DFT results

Compound, System, Functional, Remark, Result
amorphous SiO2 with 4.1 OH per nm², "reaction [CH2O3S]H* + RuO4 → [CH2O3S]ORuO2(OH)* at a full inhibitor layer of methanesulfonic acid (bound by MeSO3H + OH* → CH3SO3* + H2O; 3.4 per nm²), less one molecule per cell,, 1.45 nm² cell, gas at 10 Pa", transition-state theory on HSE06-D3(BJ)//r2SCAN+rVV10, not checked against measurements; an unconfirmed saddle; one patch of a glass that a learned potential made; the slab has a lower form; with estimated vibrations, Arrhenius activation energy for reaction from the adsorbed state (250 °C) 1.37 eV; log10(k/s⁻¹) from the adsorbed state at 250 °C -1.7; log10 of the back-reaction rate constant in s⁻¹ at 250 °C -9.8; log10 of the fraction of impinging molecules that react at 250 °C -12.1
amorphous Si3N4 with 4.3 NH2 and 4.3 NH per nm², "reaction N-H* + SiMe2(tBu)(NMe2) → N-SiMe2(tBu)* + HNMe2 (SiMe2(tBu)(NMe2) = (tert-butyl)(dimethylamino)dimethylsilane), 1.16 nm² cell, gas at 10 Pa", transition-state theory on HSE06-D3(BJ)//r2SCAN+rVV10, r2SCAN+rVV10 missed its lab check on sticking probabilities; its edge-sharing tetrahedra may be unusually reactive; one patch of a glass that a learned potential made; the slab has a lower form, Arrhenius activation energy for reaction from the adsorbed state (250 °C) 1.57 eV; log10(k/s⁻¹) from the adsorbed state at 250 °C -4.0; log10 of the back-reaction rate constant in s⁻¹ at 250 °C -6.9; log10 of the fraction of impinging molecules that react at 250 °C -16.1
a-Al2O3 with a surface OH coverage of 7.2 per nm², "reaction [C6H6N]* + Mo(MeCp)(CO)2(NO) → [C6H6N]Mo(MeCp)(CO)(NO)* + CO (Mo(MeCp)(CO)2(NO) = dicarbonyl(methylcyclopentadienyl)(nitrosyl)molybdenum) at a full inhibitor layer of aniline (bound by aniline + OH* → C6H6N* + H2O; 4.5 per nm²), 1.11 nm² cell, gas at 10 Pa", transition-state theory on ωB97M-V//r2SCAN+rVV10, "not checked against measurements; from a constrained structure, not a true saddle; one patch of a glass that a learned potential made; the slab has a lower form; with estimated vibrations", Arrhenius activation energy for reaction from the adsorbed state (250 °C) 4.44 eV; log10(k/s⁻¹) from the adsorbed state at 250 °C -31.4; log10 of the fraction of impinging molecules that react at 250 °C -43.9
bare tungsten(110), "reaction Hf(NMe2)4 → C8H23HfN4* + H* (by C-H scission; Hf(NMe2)4 = tetrakis(dimethylamido)hafnium) at a full inhibitor layer of (dimethylamino)trimethylsilane (bound by SiMe3(NMe2) → SiC5H14N* + ½ H2; 2.0 per nm²), less one molecule per cell,, 1.48 nm² cell, gas at 10 Pa", transition-state theory on rev-vdW-DF2//r2SCAN+rVV10, not checked against measurements; an unconfirmed saddle; with estimated vibrations, Arrhenius activation energy for reaction from the adsorbed state (250 °C) 0.30 eV; log10(k/s⁻¹) from the adsorbed state at 250 °C 10.2; log10 of the back-reaction rate constant in s⁻¹ at 250 °C 5.6; log10 of the fraction of impinging molecules that react at 250 °C 0.0